First-principles data

## Ge:ZrO₂, tetragonal P42/nmc, 12.5% cation-site substitution, dopants ordered into adjacent cation planes in turn perpendicular to the polar-phase c axis, stress-free, Zr28Ge4O64 cell
GGA-PBEsol results
remark: not checked against measurements
one third of the trace of the optical dielectric tensor: 5.45

## La–Sc co-doped polar o-phase HfO₂ (Pca2_1) with La on 3.12% and Sc on 3.12% of cation sites, compensated by vacancies on 1.56% of O sites, stress-free, one quasi-random Hf30LaScO63 cell
r2SCAN+rVV10 results
mean BEC of La: 4.25 e
mean BEC of Hf: 5.18 e
mean BEC of Sc: 4.01 e
mean BEC of O: -2.60 e

## clean (0001) facet of Ru, dicarbonyl(cyclopentadienyl)(ethyl)ruthenium adsorbed on a full inhibitor layer of butanethiol (bound by BuSH → C4H9S* + ½ H2; 5.7 per nm²), less one molecule per cell,, 1.57 nm² cell
transition-state theory on r2SCAN+rVV10 results
remark: not checked against measurements; with estimated vibrations
log10 of the rate coefficient for molecular desorption in s⁻¹ at 150 °C: 12.1

## amorphous In-Zn-O with In:Zn = 1:3, Zn atom (bonded to 3 O and 1 H; to 4 O without the defect; 1.73 Å from the defect) at interstitial H (charge -1; as H on metal; nearest metals Zn at 1.6 Å, Zn at 1.7 Å, Zn at 2.6 Å, Zn at 2.6 Å and Zn at 2.8 Å)
r²SCAN results
remark: such values missed their lab check; a learned potential made the glass; usually not the lowest form at this charge; includes a lasting rearrangement of the glass
⁶⁷Zn NMR quadrupolar coupling parameter C_Q: 20.2 MHz
quadrupole asymmetry parameter η: 0.72